Calculations on the rhombohedral polonium(10-10) surface (8.2-Å-thick slab) with PBEsol yield a surface energy of 0.3 J/m².
With HSEsol+SOC, we obtain for the PbAl$_{2}$TiO$_{6}$(001) surface (space group C2/c) (8.3-Å-thick slab) (remark: doubtful: it includes the strain energy of another functional's geometry) a surface energy of 1.1 J/m².
With PBEsol, we obtain for the (101) surface of ScV4Ru5 (space group P4/mmm) (11.8 Å film) a surface energy of 2.8 J/m².
Calculations on the Na$_{5}$InO$_{4}$(010) surface (space group Pmmn) (3.8-Å-thick slab) with r²SCAN+D4 yield a surface energy of 0.9 J/m².
With MACE-MPA-0 (machine-learned potential), we obtain for the (100) surface of Pt2AuZn6 (space group C2/m) (8.1 Å film) a surface energy of 1.2 J/m².
Calculations on the MgLaPd$_{4}$In$_{2}$(11-20) surface (space group R-3m) (6.8-Å-thick slab) with HSE06 (remark: doubtful: it includes the strain energy of another functional's geometry) yield a surface energy of 1.0 J/m².
With MEAM (force field), we obtain for the (001) surface of NiAl3 (space group Pnma) (12.0 Å film) a surface energy of 0.9 J/m².
Calculations on the Ni3Ti-type TiPt$_{3}$(0001) surface (11.2-Å-thick slab) with PBEsol yield a surface energy of 2.1 J/m².
Calculations on the Rh$_{3}$Si(101) surface (space group I4/mcm) (8.6-Å-thick slab) with HSEsol (remark: doubtful: it includes the strain energy of another functional's geometry) yield a surface energy of 2.3 J/m².
With HSE06, we obtain for the BaZn$_{2}$Al$_{5}$(100) surface (space group Immm) (4.2-Å-thick slab) (remark: doubtful: it includes the strain energy of another functional's geometry) a surface energy of 0.7 J/m².
With SG4, we obtain for the Sr$_{3}$Mg$_{2}$Zn$_{7}$(100) surface (space group C2/m) (14.0-Å-thick slab) (remark: doubtful: it includes the strain energy of another functional's geometry) a surface energy of 0.8 J/m².
With r2SCAN, we obtain for the (10-11) surface of Sc3Zr2N4 (space group R-3m) (5.5 Å film) a surface energy of 2.6 J/m².
With r²SCAN+SOC, we obtain for the AlBiS$_{2}$(11-20) surface (space group R-3m) (7.0-Å-thick slab) (remark: doubtful: it includes the strain energy of another functional's geometry) a surface energy of 0.3 J/m².
With r2SCAN, we obtain for the titanium orthosilicate(001) surface (space group P2$_{1}$/c) (9.5-Å-thick slab) a surface energy of 1.2 J/m².
With PET-OMat-S (machine-learned potential), we obtain for the U$_{2}$Ni$_{2}$Sn(100) surface (space group P4/mbm) (6.7-Å-thick slab) a surface energy of 1.5 J/m².
Calculations on the YScIn$_{2}$N$_{4}$(110) surface (space group P4mm) (7.0-Å-thick slab) with PBEsol yield a surface energy of 1.0 J/m².